First-principles data

DFT-r2SCAN predicts that Y5Zr3Ni16As12 (P-62m) has an average Bader charge of Y of 1.74 e, an average Bader charge of Zr of 1.64 e, an average Bader charge of Ni of -0.18 e and an average Bader charge of As of -0.89 e.

r2SCAN+rVV10 gives CsTlGeTe3 (P-1) a NN Ge–Te separation of 2.54 Å, a NN Tl–Te separation of 3.20 Å and a NN Cs–Te separation of 3.76 Å.

DFT-r2SCAN predicts that La2MnCo2 (Immm) has a NN Mn–Co separation of 2.50 Å and a NN La–Co separation of 3.00 Å.

r2SCAN+rVV10 predicts that KTlPdBr4 (Pmmm) has a conduction-band density-of-states effective mass of 1.1 m_0, an effective density of states in the conduction band at 300 K of 2.7e+19 cm^-3, an E_CB2 − E_CB1 of 3.45 eV, an effective mass of holes of 1.9 m_0, a mh* (DOS) of 3.4 m_0 and an effective density of states in the valence band at 300 K of 1.6e+20 cm^-3.